Calculated properties

1. LaCuO3 [R-3c]: r2SCAN shear modulus 69 GPa, Young's modulus 184 GPa
2. MgPo [F-43m]: r2SCAN+rVV10 shear modulus 11 GPa, Young's modulus 30 GPa
3. ScGe3Te6 [P312]: r2SCAN shear modulus 12 GPa, Young's modulus 29 GPa
4. HfB2O5 [P1]: r2SCAN shear modulus 107 GPa, Young's modulus 268 GPa
5. SiPF7 [P1]: r2SCAN+rVV10 shear modulus 4 GPa, Young's modulus 11 GPa
6. Li2VHO2 [P-3m1]: r2SCAN shear modulus 68 GPa, Young's modulus 162 GPa
7. Li2PdPt [P-6m2]: r2SCAN shear modulus 45 GPa, Young's modulus 119 GPa
8. LiMg2Ag [Fm-3m]: r2SCAN shear modulus 28 GPa, Young's modulus 71 GPa